Computed values

WC gives CsCl-type AuLu a density of states N(E) averaged over approximately EF ± 0.2 eV of 0.477 states/eV per atom and a ⟨vF⟩ of 7.282 10⁵ m/s. r2SCAN predicts that Cr3NbC4 (space group Pmmm) (on the lattice of VCr3C4) has a density of states N(E) averaged over approximately EF ± 0.2 eV of 0.543 states/eV per atom, a spin polarization near the Fermi level of 52.32 % and a largest atomic spin magnetic moment of 1.812 μ_B. r2SCAN gives WMoGeSi3 (space group P4mm) a density of states N(E) averaged over approximately EF ± 0.2 eV of 0.085 states/eV per atom. PBEsol gives InCa3 (space group Fm-3m) (-0.75% biaxial strain in the (111) plane) a density of states N(E) averaged over approximately EF ± 0.2 eV of 0.690 states/eV per atom, a ⟨vF⟩ of 4.055 10⁵ m/s, an E(ε) − E(0) of 0.747 meV atom⁻¹ and an average in-plane stress (tensile positive) of -0.544 GPa. PBEsol predicts that AuCs2PI6 (space group P4/mmm) (remark: doubtful) has a density of states N(E) averaged over approximately EF ± 0.2 eV of 0.280 states/eV per atom. PBE gives NiPdPtFe (space group Pmmm) a density of states N(E) averaged over approximately EF ± 0.2 eV of 0.843 states/eV per atom, a ⟨vF⟩ of 3.225 10⁵ m/s, a spin polarization near the Fermi level of -54.14 % and a largest atomic spin magnetic moment of 3.179 μ_B. PBEsol gives TaTiO4 (space group P-4m2) a density of states N(E) averaged over approximately EF ± 0.2 eV of 0.736 states/eV per atom, a spin polarization near the Fermi level of 81.32 % and a largest atomic spin magnetic moment of 0.522 μ_B. PBE gives W2MoC3 (space group P-6m2) (+2% uniaxial strain along [11-20]) a density of states N(E) averaged over approximately EF ± 0.2 eV of 0.182 states/eV per atom, an E(ε) − E(0) of 7.041 meV atom⁻¹ and an axial stress under uniaxial loading (tensile positive) of 11.13 GPa.